We ran r²SCAN on S substituting for P in rock-salt ScP (Fm-3m) (1 in 27) and found that its substitution energy is -1.61 eV.

We ran HSE on a substitutional Cl impurity at the Te site (Cl_Te) (site 2 of 2) in Pd13 Te3 (Fd-3m) (1 of 6 replaced) and found that its substitution energy is 2.29 eV.